At the rev-vdW-DF2//r2SCAN+rVV10 level, the reaction [C2H3O2]* + WCl5 → Cl* + [C2H3O2]WCl4 at a full inhibitor layer of acetic acid (bound by AcOH + OH* → C2H3O2* + H2O; 3.4 per nm²), less one molecule per cell, on amorphous SiO$_2$ with 4.1 OH/nm² (lateral cell area: 1.45 nm²) (remark: not checked against measurements; an unconfirmed saddle; one patch of a glass that a learned potential made; the slab has a lower form) shows a transition-state energy relative to the separated reactants of 0.61 eV and an activation barrier relative to the adsorbed state of 1.70 eV.